1. α-quartz SiO2(0001), geminal silanol coverage 9.7 nm⁻², after Cl replacement of 9.7 nm⁻² OH, removal of one surface atom as SiCl4(g), 1.44 nm² cell: RPBE//r2SCAN+rVV10 (remark: not checked against measurements; a rebuilt layer, which a real surface needn't reach; an upper bound) removal energy (at the easiest site found, with any ligands taken from the surface) 0.11 eV
2. initially bare GaAs(110), after adsorbing 5.9 H per nm², removal of one surface atom as GaH(g), 1.35 nm² cell: HSE06//r2SCAN+rVV10 (remark: not checked against measurements; an upper bound) removal energy (at the easiest site found, with any ligands taken from the surface) 3.45 eV
3. bare m-ZrO2(001) in a rearranged geometry after 1:2 exchange of oxygen for chlorine at 2.8 O sites/nm², removal of one surface atom as ZrCl4(g), 1.07 nm² cell: HSE06//r2SCAN+rVV10 (remark: not checked against measurements; a rebuilt layer, which a real surface needn't reach; an upper bound) removal energy (at the easiest site found, with any ligands taken from the surface) 3.23 eV
4. initially bare diamond(100), with symmetric dimers (2×1), after adsorbing 2.0 Cl per nm², removal of one surface atom as CCl(g), 1.01 nm² cell: rev-vdW-DF2//r2SCAN+rVV10 (remark: not checked against measurements; an upper bound; its electronic state is in doubt; r2SCAN+rVV10's magnetism here may be an artefact) removal energy (at the easiest site found, with any ligands taken from the surface) 8.58 eV
5. S/4H-SiC(11-20) at 7.5 S per nm², starting from the bare surface, removal of one surface atom as CS2(g), 1.07 nm² cell: HSE06//r2SCAN+rVV10 (remark: not checked against measurements; an upper bound) removal energy (at the easiest site found, with any ligands taken from the surface) 4.07 eV
6. Ge(100)-(2×1), with one OH and one H on each dimer, and every OH on the same side of the row, after replacing 3.1 OH per nm² by F, removal of one surface atom as GeF2(g), 1.28 nm² cell: rev-vdW-DF2//r2SCAN+rVV10 (remark: not checked against measurements; an upper bound; its electronic state is in doubt) removal energy (at the easiest site found, with any ligands taken from the surface) 3.01 eV
7. tetragonal SrTiO3(001) (SrO termination), clean at the outset, carrying 14.9 adsorbed HCl per nm², removal of one surface atom as H2O(g), 1.21 nm² cell: RPBE//r2SCAN+rVV10 (remark: not checked against measurements; a lower structure may exist; a rebuilt layer, which a real surface needn't reach; an upper bound) removal energy (at the easiest site found, with any ligands taken from the surface) 0.24 eV
8. Pd(100) + 3.3 Cl/nm² (adsorbed on the bare surface), removal of one surface atom as Pd(g), 1.21 nm² cell: RPBE//r2SCAN+rVV10 (remark: not checked against measurements; an upper bound; its electronic state is in doubt; r2SCAN+rVV10's magnetism here may be an artefact) removal energy (at the easiest site found, with any ligands taken from the surface) 3.37 eV
9. GaN(0001) with three F for every four top Ga atoms, after adsorption of 5.7 HF per nm², removal of one surface atom as GaF3(g), 1.05 nm² cell: HSE06//r2SCAN+rVV10 (remark: not checked against measurements; a rebuilt layer, which a real surface needn't reach; an upper bound; the polar slab has an unscreened field) removal energy (at the easiest site found, with any ligands taken from the surface) 3.02 eV
10. amorphous Si2N2O with 1.7 NH2, 3.4 OH and 3.4 NH per nm², after adsorbing 3.4 HF per nm², removal of one surface atom as H2O(g), 1.18 nm² cell: RPBE//r2SCAN+rVV10 (remark: not checked against measurements; a rebuilt layer, which a real surface needn't reach; an upper bound; one patch of a glass that a learned potential made; the starting surface has a lower form) removal energy (at the easiest site found, with any ligands taken from the surface) 0.93 eV
11. initially bare Nb(110), after adsorbing 9.8 F per nm², removal of one surface atom as Nb(g), 0.92 nm² cell: rev-vdW-DF2//r2SCAN+rVV10 (remark: not checked against measurements; an upper bound) removal energy (at the easiest site found, with any ligands taken from the surface) 8.80 eV
12. rearranged NH2- and NH-terminated amorphous Si3N4 surface at an adsorbed HCl coverage of 3.4 nm⁻², removal of one surface atom as NH3(g), 1.16 nm² cell: r2SCAN+rVV10 (remark: not checked against measurements; a rebuilt layer, which a real surface needn't reach; an upper bound; one patch of a glass that a learned potential made; the starting surface has a lower form) removal energy (at the easiest site found, with any ligands taken from the surface) 1.35 eV